Calculated properties

Calculations on ZrFeS₂ [Pmma, no. 51] with SevenNet-l3i5 (machine-learned potential) (remark: not the ground state) yield a lowest optical phonon at the zone centre (negative if imaginary) of -125.5 cm⁻¹.

Calculations on PbB₂S₄ [I422, no. 97] with PBEsol yield an elastic constant C33 of 159.5 GPa, an elastic constant C44 of 25.52 GPa, a Poisson's ratio (Hill average) of 0.273, a longitudinal speed of sound in a polycrystal of 4.467 km/s, a transverse speed of sound in a polycrystal of 2.497 km/s and an elastic Debye temperature of 312.1 K.